Computed values

Within LDA, GaAlSSe2 (space group Cc, no. 9) ((001) plane strained biaxially by -1.5%) is found to have a mean atomic volume of 22.1 Å3/atom.